With r2SCAN, we obtain for GaMg₃Ni₂ (110) (Fd3̄m) (no spin) a surface formation energy of 1.38 J/m2.